Simulation summary

ordered Si0.5Ge0.5 [Ama2, no. 40], -1.6% uniaxial strain along [100] / GFN1-xTB (tight binding) / lowest optical phonon at the zone centre (negative if imaginary) 58.41 cm⁻¹